r²SCAN+U gives PbMnO4 (Pbcn) a computed band gap of 1.31 eV.

DFT-HSE06 predicts that Bi3SBr7 (P3m1) has a computed band gap of 2.96 eV.

r²SCAN+rVV10 gives cubic La2Ce2O7 (Fd-3m) a computed band gap of 2.53 eV.

DFT-r2SCAN gives tetragonal Ni6Zn2C (P4/mmm) a computed band gap of 0.00 eV.

DFT-r2SCAN gives monoclinic Ba5Sn2O9 (C2) a computed band gap of 3.22 eV.

r²SCAN+rVV10 gives trigonal Zn2Sb6Te4Se5S2 (P-3m1) a computed band gap of 0.49 eV.

DFT-HSE06 predicts that monoclinic SnIrBr5 (C2/m) has a computed band gap of 2.47 eV.

HSE06+D3 gives monoclinic TlBi3In7SbS18 (Pm) a computed band gap of 0.77 eV.

G0W0 with spin-orbit coupling predicts that tetragonal CdS (P4_2/mnm) has a computed band gap of 2.54 eV. Experiment gives CdS (P63mc) a band gap of 2.53 eV (298 K).

DFT-HSE06 gives ScFe2SiC (Cmcm) a computed band gap of 0.00 eV.

DFT-HSE06 predicts that rhombohedral TlZnScSe3 (R3m) has a computed band gap of 1.57 eV.

r²SCAN+rVV10 gives monoclinic LuMg2InO2(PO4)2 (P2_1/c) a computed band gap of 4.28 eV.